First-principles data

When AgCrVO4 (space group Pma2) is calculated with r2SCAN+U, the computed band gap is 0.00 eV.